- tetragonal Zr3Ir5Be2 (311) [P4/mbm], slab: large: BEEF-vdW, on RPBE's structures BEEF-vdW hydrogen adsorption energy E_ads -0.796 eV
- La2Te [R-3m], (10-14) surface, slab: large: BEEF-vdW, on RPBE's structures BEEF-vdW hydrogen adsorption energy E_ads -0.78 eV, BEEF-vdW sulfur adsorption energy E_ads -4.80 eV, ΔE_H* − ΔE_S* from BEEF-vdW 4.02 eV
- rocksalt ZrC (100), slab: large: BEEF-vdW, on RPBE's structures BEEF-vdW hydrogen adsorption energy E_ads -0.47 eV
- FeB-type ZrGe (210): BEEF-vdW, on RPBE's structures BEEF-vdW hydrogen adsorption energy E_ads -0.01 eV
- orthorhombic Zr3PbN (130) [Cmcm]: BEEF-vdW, on RPBE's structures BEEF-vdW hydrogen adsorption energy E_ads -1.20 eV
- C40 VSi2 (11-21) [P6422]: BEEF-vdW, on RPBE's structures BEEF-vdW hydrogen adsorption energy E_ads -0.09 eV, E_ads of CH3 (BEEF-vdW) 0.41 eV, ΔE_H* − ΔE_CH3* (BEEF-vdW) -0.50 eV
- orthorhombic Ru5Ir3 (001) [Pmm2]: BEEF-vdW, on RPBE's structures BEEF-vdW hydrogen adsorption energy E_ads -0.36 eV, BEEF-vdW sulfur adsorption energy E_ads -2.24 eV, ΔE_H* − ΔE_S* from BEEF-vdW 1.88 eV
- trigonal TiVSiC (10-10) [P-3m1]: BEEF-vdW, on RPBE's structures BEEF-vdW hydrogen adsorption energy E_ads 0.05 eV, E_ads of OH (BEEF-vdW) -1.00 eV, ΔE_H* − ΔE_OH* (BEEF-vdW) 1.05 eV
- CrB-type TaB (111): BEEF-vdW, on RPBE's structures BEEF-vdW hydrogen adsorption energy E_ads -0.44 eV
- orthorhombic Mo3CoB3 (130) [Cmcm]: BEEF-vdW, on RPBE's structures BEEF-vdW hydrogen adsorption energy E_ads -0.74 eV, E_ads of CO (BEEF-vdW) -1.88 eV, ΔE_H* − ΔE_CO* (BEEF-vdW) 1.15 eV